First-principles data

Task: estimate the PBE result for MnFeC2O6 [R-3] (+3% biaxial strain in the (0001) plane, other dimensions held).
Answer: calculated band gap 0.00 eV